Computed values

Cs3TlCo2F8 [P-3m1] by r2SCAN+U → V/N 21.9 Å3/atom
tetragonal EuPdSi3 [I4mm] by DFT (r2SCAN) → V/N 17.9 Å3/atom
cubic Al16Pt7Zr6 [Fm-3m] by DFT (r2SCAN) → V/N 16.2 Å3/atom
TlPr(SO4)2 [R-3] by DFT (r2SCAN) → V/N 15.8 Å3/atom